We ran GGA-PBEsol on a (231) slab of MnIr₄ (space group I4/m) and found that its surface energy is 2.99 J m⁻².
When vanadium pentoxide (V₂O₅) (space group C2/m) is calculated with r²SCAN+rVV10, the net magnetization is 0.00 μB/atom.
We ran r²SCAN+D4 on C₅H₈S₂ (space group P2₁/c) and found that its E_latt is 79.7 kJ mol⁻¹.
When Ca2PF (space group R-3m) is calculated with diffusion Monte Carlo on cohesion (with LDA's fixed nodes), the DMC cohesive energy is 4.15 eV/atom.
When Mg3Al2Se6 (space group R3) is calculated with diffusion Monte Carlo on cohesion (with LDA's fixed nodes), the DMC cohesive energy is 3.75 eV/atom.
We ran r2SCAN meta-GGA on a (001) slab of Ba₂Sr(BO₃)₂ (space group C2/m) and found that its surface energy is 0.45 J m⁻².
When InMo₃Te₃ (space group P6₃/m) is calculated with r²SCAN+rVV10, the net magnetization is 0.00 μB/atom.
When Sc₃Ti₅N₈ (space group R-3m) is calculated with r2SCAN meta-GGA, the bulk modulus B is 264 GPa.
When Cu₂Al₂Te₃S (space group C2) is calculated with r2SCAN meta-GGA, the net magnetization is 0.00 μB/atom.
When LaMoO₃ (space group Pnma) is calculated with r²SCAN+U, the maximal altermagnetic spin-splitting energy is 0.16 eV, the avg. altermagnetic splitting ΔE_avg is 0.017 eV and the stabilization energy of the best altermagnetic state over the best non-altermagnetic state is 11.0 meV per magnetic atom.
When a (11-20) slab of CuNbF₆ (space group R-3) is calculated with r²SCAN+rVV10, the surface energy is 0.33 J m⁻².
We ran r²SCAN+rVV10 on Pd₄SnSi (space group Pnma) and found that its modulus of rigidity (G) is 49 GPa and its E is 133 GPa.
When CsNaPbO₃ (space group C2/c) is calculated with r²SCAN+rVV10, the net magnetization is 0.00 μB/atom.
We ran r²SCAN+rVV10 on AgZn₂InTe₄ (space group I-42m) (gap: HSE06, wavelength: 589, thickness: 500) and found that its calculated E_P at the smallest direct gap is 7.35 eV.
We ran r2SCAN meta-GGA on TiPdGe (space group Pnma) and found that its density is 8.12 g cm⁻³, its energy relative to competing phases is -77 meV atom⁻¹, its atomization energy per atom is 4.96 eV/atom and its total density of states (TDOS) at E_F is 0.11 per eV per atom.
We ran r2SCAN meta-GGA on spinel zinc thioaluminate and found that its formation energy is -1.20 eV/atom.
We ran r²SCAN+U on Ba₂Ag₂VF₁₂ (space group P-1) and found that its formation energy is -2.87 eV/atom.
When YTi₄N₆ (space group C2) is calculated with r2SCAN meta-GGA, the atomic volume is 11.2 Å3/atom.
When ZnMo2O4 (space group Fd-3m) is calculated with r²SCAN+U, the formation energy is -1.88 eV/atom.
When NaBaNb2O6 (space group P4/mmm) is calculated with r2SCAN meta-GGA, the formation energy is -2.93 eV/atom.
We ran r2SCAN meta-GGA on W3Mn3B4 (space group Amm2) and found that its density is 12.29 g cm⁻³, its energy relative to competing phases is 13 meV atom⁻¹, its atomization energy per atom is 6.24 eV/atom and its total density of states (TDOS) at E_F is 0.29 per eV per atom.
When a (100) slab of chalcopyrite lithium indium telluride (space group I-42d) is calculated with r²SCAN+rVV10 (remark: perhaps lowered by a distortion), the surface energy is 0.52 J m⁻².
We ran r2SCAN meta-GGA on YNi₄Ga₆ (space group P-6m2) and found that its formation energy is -0.47 eV/atom.
When a (110) slab of GdCo₂Ni₂B (space group Cmm2) is calculated with r2SCAN meta-GGA, the surface energy is 2.06 J m⁻².
When Hf₃Ni₄As₄ (space group Pm) is calculated with r2SCAN meta-GGA, the density is 10.23 g cm⁻³, the energy relative to competing phases is 6 meV atom⁻¹, the atomization energy per atom is 5.26 eV/atom and the total density of states (TDOS) at E_F is 0.14 per eV per atom.
When LuMn5Al7 (space group Imm2) is calculated with r2SCAN meta-GGA, the density is 5.31 g cm⁻³, the energy relative to competing phases is 60 meV atom⁻¹, the atomization energy per atom is 3.82 eV/atom and the total density of states (TDOS) at E_F is 0.51 per eV per atom.
When rocksalt strontium oxide (space group Fm-3m) is calculated with HSE06 hybrid DFT, the calculated E_g^dir is 4.88 eV. In the lab, it shows a smallest direct gap of 5.79 eV (NaCl type, single crystal, 2 K, direct gap at X point).
We ran r2SCAN meta-GGA on a (010) slab of K₄BaNb₅O₁₅ (space group C2/m) and found that its surface energy is 1.13 J m⁻².
We ran HSE06, with r²SCAN's spin-orbit correction on LaBi3S6 (space group P21/m) (light: 520, lifetime: 1, gap: HSE06, bands: semilocal) and found that its calculated absorber band gap in the cell is 1.30 eV.
When NaPd₃H₂ (space group Cmmm) is calculated with r²SCAN, harmonic, the r2SCAN wavenumber of the lowest Γ-point optical phonon (negative when imaginary) is -54 cm-1, the highest Γ-point phonon frequency without LO-TO splitting (r2SCAN) is 937 cm-1, the lowest r2SCAN vibrational frequency among modes that double the unit cell (negative for an imaginary mode) is -110 cm-1, the wavenumber of the largest imaginary mode at the r²SCAN level (written as negative, 0 if absent) is -110 cm-1 and the highest frequency in the r²SCAN phonon dispersion is 974 cm-1.
When CaYRuH₆ (space group F-43m) is calculated with r2SCAN meta-GGA, the net magnetization is 0.00 μB/atom.
We ran r²SCAN+rVV10 on the (100) surface of POBr2F (space group P21/c) (remark: perhaps lowered by a distortion) and found that its surface energy is 0.11 J m⁻².